Simulation summary

crystal & system & functional & remark & Bader charge of the reacting O atom at the transition state [e] & Bader charge of the reacting Si atom at the transition state [e] & Bader charge of the reacting Cl atom at the transition state [e] & Bader charge of the reacting H atom at the transition state [e] \\
\hline
α-cristobalite SiO2(101) slab terminated by 4.9 single Si–OH groups per nm² of surface & etch step (*O)Si(CH3)3 + HCl(g) → *OH + SiCl(CH3)3(g) (HCl breaking the last Si-O back bond), A_cell = 1.63 nm² & r²SCAN+rVV10 & charges from the smooth valence density & -1.51 & 2.72 & -0.72 & 0.69 \\